Within rev-vdW-DF2, 2H-stannic sulfide (P-3m1, #164) (applied [0001]–[11-20] shear of +3.6%) is found to have a ΔE vs. the undeformed cell of 0.960 meV per atom and a σ_shear of 0.372 GPa.
Al3 Ga1 N2 P2 (I4/mmm, #139) was studied in DFT (PBEsol), where its DOS within ~0.4 eV of EF equals 0.256 states/eV per atom and its ω_max(Γ) of the simulation cell equals 521.7 cm^-1.
Ba2SeH2 (I4/mmm) (+0.5% biaxial strain in the (100) plane) was studied in r2SCAN+D3(BJ), where its ΔE vs. the undeformed cell equals 0.321 meV per atom and its average in-plane stress (tensile positive) equals 0.427 GPa.
Within DFT (PBEsol), As1 Rb1 S2 (Cc, #9) is found to have an average volume per atom of 31.4 Å^3/atom.